{"compound": "LuTaSe4", "space_group": "P2/c", "system": "ε_[010] = -1%, uniaxial", "method": "HSE06", "distance from lutetium to the furthest atom in its first coordination sphere [Å]": 3.022, "mean transverse normal strain [%]": 0.305}
{"compound": "PtSSe", "space_group": "C2/m", "method": "rev-vdW-DF2", "softest optical mode frequency at q = 0 (negative if unstable) [cm⁻¹]": 96.03}
{"compound": "Li5InO4", "space_group": "C2/m", "method": "PBEsol", "atomic volume [Å³/atom]": 10.6}
{"compound": "T′-La2CuO4", "space_group": "I4/mmm", "system": "-2.25% biaxial strain in the (100) plane, other dimensions held", "method": "HISS", "softest optical mode frequency at q = 0 (negative if unstable) [cm⁻¹]": 138.7}
{"compound": "Ba2FeCd", "space_group": "R3m", "method": "MACE-MPA-0 (machine-learned potential)", "atomic volume [Å³/atom]": 41.9}
{"compound": "Hf3RuCN3", "space_group": "Pm-3m", "system": "cell parameters taken from Hf3ZrCN3", "method": "PBEsol", "remark": "without LO-TO splitting", "highest-frequency Γ mode without LO–TO splitting [cm⁻¹]": 578}
{"compound": "CaWO4", "space_group": "P2/c", "system": "(100) biaxial strain, ε = -1.6%", "method": "r2SCAN", "calculated lowest direct bandgap [eV]": 4.070}
{"compound": "Sr2IrCd", "space_group": "Cm", "system": "+2.25% biaxial strain in the (001) plane, other dimensions held", "method": "HSE06", "remark": "without LO-TO splitting", "highest-frequency Γ mode without LO–TO splitting [cm⁻¹]": 153}
{"compound": "HfZr2TaN4", "space_group": "P2/m", "method": "r2SCAN", "atomic volume [Å³/atom]": 11.5}
{"compound": "HfSn2GeO8", "space_group": "Cmm2", "method": "PET-OMat-S (machine-learned potential)", "Hill-averaged shear modulus GH [GPa]": 91.35, "Young's modulus (Voigt–Reuss–Hill average) [GPa]": 235.7, "Voigt-Reuss-Hill Poisson ratio ν_VRH": 0.290, "isotropic aggregate VP [km/s]": 6.569, "vt (polycrystal) [km/s]": 3.572, "Debye temperature ΘD from the average sound velocity [K]": 519.4}
{"compound": "La2FeAlO6", "space_group": "I4/m", "method": "r2SCAN+rVV10", "remark": "not the ground state", "atomic volume [Å³/atom]": 11.4}
{"compound": "Sc3PTe2", "space_group": "I4/mmm", "method": "TM", "formation energy from the elements [eV/atom]": -1.33}